Computed values

[PET-OMat-S (machine-learned potential)] AgInVF6 (F-43m, no. 216) (remark: without LO-TO splitting): highest Γ-point phonon frequency = 540 cm^-1
[MEAM (force field)] CrCo5 (P4/mmm, no. 123) (remark: without LO-TO splitting): highest Γ-point phonon frequency = 240 cm^-1
[GFN1-xTB (tight binding)] ZrMo2SnSe8 (P2/m, no. 10) (remark: doubtful: it relaxed to a cell whose proportions differ from the given one's by over 8%; without LO-TO splitting): highest Γ-point phonon frequency = 293 cm^-1
[PET-MAD-S 1.6 (machine-learned potential)] Ga2AlB2Sb5 (R3m, no. 160) (remark: without LO-TO splitting): highest Γ-point phonon frequency = 585 cm^-1